Simulation summary

Formula  Space group  System  Functional  D(E) averaged from about 0.2 eV below to about 0.2 eV above EF [states/eV per atom]
MoGeSi(100) surface  P4/nmm  13.6 Å slab  DFT (PBEsol)  0.276
V2Te3  C2/m  2D slab, 2-layer slab  r2SCAN+D3(BJ)+SOC  0.556